{"formula": "ordered NbSe₁.₅Te₀.₅", "sg": "No. 187", "xc": "r²SCAN", "mean density of states in a window of roughly ±0.4 eV centred on E_F [states/eV per atom]": 0.770}
{"formula": "Nb₃Si₂", "sg": "No. 127", "case": "Li-on-Si substitution, with 12.5% lithium", "xc": "DFT-LDA", "mean density of states in a window of roughly ±0.4 eV centred on E_F [states/eV per atom]": 0.498}
{"formula": "CsCl-type AlIr", "xc": "rev-vdW-DF2", "remark": "doubtful", "mean density of states in a window of roughly ±0.4 eV centred on E_F [states/eV per atom]": 0.331}
{"formula": "Zr4ZnGa", "sg": "P4/mcc", "case": "neutral Zr-on-Zn antisite, 24-atom cell", "xc": "HSE", "remark": "doubtful: the average over energy may be far from the value at the Fermi level itself, and can even change the other way", "mean density of states in a window of roughly ±0.4 eV centred on E_F [states/eV per atom]": 0.777}
{"formula": "Ir₅Fe", "sg": "No. 123", "case": "Al-on-Fe substitution, 1 out of 8", "xc": "GGA-PBEsol", "mean density of states in a window of roughly ±0.4 eV centred on E_F [states/eV per atom]": 0.998, "spin polarisation in the vicinity of the Fermi level [%]": -2.33, "net μ_spin per cell [μ_B]": 2.57, "maximum atom-resolved spin moment [μ_B]": 2.195}
{"formula": "AlAg₇", "sg": "No. 225", "case": "Sn-on-Al substitution, 1 out of 4", "xc": "GGA-PBEsol", "mean density of states in a window of roughly ±0.4 eV centred on E_F [states/eV per atom]": 0.252}
{"formula": "CuAg₅", "sg": "No. 164", "case": "Mn-on-Cu substitution, 1 out of 4", "xc": "TM", "mean density of states in a window of roughly ±0.4 eV centred on E_F [states/eV per atom]": 0.316, "spin polarisation in the vicinity of the Fermi level [%]": -17.66, "net μ_spin per cell [μ_B]": 4.453, "maximum atom-resolved spin moment [μ_B]": 4.103}
{"formula": "A15 Cr3Rh", "sg": "Pm-3n", "case": "Pt substituting for Rh, 1 in 8", "xc": "GGA-PBEsol", "mean density of states in a window of roughly ±0.4 eV centred on E_F [states/eV per atom]": 1.408}